Simulation summary

We ran r2SCAN + defect scattering theory on N at a vacancy of Cu near Cu on Al's site in CuAl in C2/m, monoclinic (substituting one 2d Al atom, β = 125°) (remark: not checked against measurements; probably only metastable against splitting into two defects) and found that its direction-averaged residual resistivity per atomic percent in the dilute limit is 25.8 μΩ cm per at.%, its dilute-limit defect resistivity per at.% for current along a is 34.1 μΩ cm per at.%, its specific residual resistivity along the b axis (dilute limit) is 19.8 μΩ cm per at.% and its c-axis residual resistivity per atomic percent in the dilute limit is 22.1 μΩ cm per at.%.